Simulation summary

compound, space group, system, theory, remark, result
HfSiO4, I41/amd, "N on O's site next to interstitial H, charge 0, C1 symmetry, local vibrational mode: the 2nd highest of 3, a bend or wag of H across its bond to N", PBEsol at r2SCAN's lattice, may lie within the host's longitudinal optical band, wave number within the harmonic approximation 1108 cm^-1
zincite (zinc(II) oxide), -, "Ga dopant on a Zn site adjacent to a Zn vacancy defect (Ga_Zn–Vac_Zn), charge +1, spin 1, about Cs symmetry, nucleus: O with 4 Zn at 1.96 to 1.98 Å, 3.02 Å from the atom with the most spin, mean of 2 alike", r2SCAN on HSE06 geometries, in a test radical the isotropic part was over 25% off the all-electron value, "¹⁷O isotropic hyperfine coupling constant -2.15 MHz; oxygen-17 anisotropic hyperfine constant b, defined by A∥ = a + 2b -3.47 MHz"
anatase cell of 8 TiO2 units in which yttrium replaces 1 of the titanium atoms and chlorine replaces 1 of the oxygen atoms, -, "minimum-energy configuration among those examined, at zero applied stress", LDA, the same calculation in r2SCAN+rVV10 missed its lab check; these methods wrongly put other TiO2 phases below rutile, ΔE_tot w.r.t. the rutile-type phase 76.6 meV per formula unit
rutile TiO2 with 1 Ti replaced by Lu and 1 interstitial hydrogen in a supercell of 8 formula units, -, "most stable of the configurations considered, sp. gr. P1, a ≤ b (ideal rutile axes), single domain at 0 K, cell fixed at its stress-free shape and volume", LDA, the same calculation in r2SCAN+rVV10 missed its lab check; undoped rutile TiO2 comes out much too soft, smallest principal component of the static permittivity tensor 39.5; middle eigenvalue of the static dielectric tensor 79.9; maximum principal static relative permittivity 101
CH3C(O)OOH + Ge(OH)3(SiH3) → CH3COOH + Ge(OH)3(OSiH3) (in water), -, "solutes in molecular (undissociated) form, 1 M in pure water, implicit solvation only", PBE0-D3(BJ)/SMD//B3LYP-D4, checked against only a few measurements, G(products) − G(reactants) at 25 °C -426.0 kJ mol⁻¹
"polar orthorhombic (Pca21) Hf0.5Zr0.5O2 with Gd on 6.25% of the cation sites, Ti on 3.12% of the cation sites and compensating vacancies on 1.56% of the O sites", -, "stress-free, one quasi-random Zr15Hf14Gd2TiO63 cell, uniform polarization reversal with the polar and spacer layers swapping roles", HSE06 on r2SCAN+rVV10 geometries, not checked against measurements, "transition-state energy for polarization switching, relative to the initial polar state 32.4 meV per formula unit"
bare RuAl(110), -, "surface Al atom (bonded to 6 Ru and 4 Al, and to 2 Co of the adsorbate; 0.1 Å below the adsorbate-free surface's top heavy atom) beside reacted dicobalt hexacarbonyl tert-butylacetylene (split into C10H9Co2O4 (on Al and Ru), 2 × CO (on Ru) and H (on Ru)), coverage 1.00 per nm²", PBEsol ΔSCF on r2SCAN+rVV10 geometries, "its lab check passed, but had no case like this; its calibration, in a metal, may not carry over; other products may be lower", Al 2p3/2 core-electron binding energy (CEBE) from EF on a scale anchored to one measured line 72.06 eV
D022 Al3Hf, I4/mmm, r2SCAN structure, LAK + Boltzmann transport with a constant mean free path, the same calculation in r2SCAN missed its lab check; a component's sign depends on the scattering that is assumed, "normal Hall coefficient at 295 K (low field along a, negative for n-type conduction) 2.27 ×10⁻¹⁰ m³/C; normal Hall coefficient at 295 K in a weak magnetic field parallel to c (negative for n-type conduction) 2.56 ×10⁻¹⁰ m³/C; direction-averaged ordinary low-field Hall coefficient RH at 295 K (negative for electrons) 2.37 ×10⁻¹⁰ m³/C"